[r2SCAN+rVV10] amorphous HfO2 with 6.7 OH per nm², reaction C8H17S* + H* → OctSH at a full inhibitor layer of 1-octanethiol (bound by OctSH + OH* → C8H17S* + H2O; 4.2 per nm²), 1.19 nm² cell (remark: one patch of a glass that a learned potential made): H–S separation at the saddle point for the bond that forms = 1.67 Å, dTS(O–H) of the bond cleaved in the reaction = 1.26 Å, dTS(S–Hf) of the bond cleaved in the reaction = 2.73 Å, lower limit on the imaginary-mode wavenumber at the TS = 1071 cm⁻¹, ZPE contribution to the barrier height = -0.14 eV
[transition-state theory on optB88-vdW//r2SCAN+rVV10] TiN(111), with a full layer of O in the places of the next N, and H on one O in three, carrying the product of O-H* + Ru(dmbd)(CO)3 → O-Ru(CO)3(dmbd·H)*, H2 adsorbed, 0.93 nm² periodic slab, gas held at 10 Pa (remark: not checked against measurements; includes a rearrangement of the surface): log10 of the equilibrium site occupancy (fraction of sites) by the intact molecule at 250 °C, neglecting reactions = -9.5